crystal  space group  system  method  net magnetic moment [μB per atom]
HfWVTe6  P3m1  -  HSE06  0.14
Mo6MnFeAl4C4  Cm  +0.8% [010] uniaxial strain  HISS  0.28
Fe6InSb  P4/mmm  (001) plane strained biaxially by +3.6%  r²SCAN  2.04
Hf2VSe4Te2  P3m1  at the lattice parameters of Mo2VSe4Te2  r²SCAN+D3(BJ)  0.12
VSb3S8  R-3m  -  rev-vdW-DF2  0.05
Ru3Ag2Co7  P3m1  -  PBEsol  0.82
CaYFe2O5  P4/mmm  on the lattice of BaYFe2O5  HSE12s  1.00
Mn2Fe3Al4  P-3m1  at a pressure of 4 GPa  WC  0.68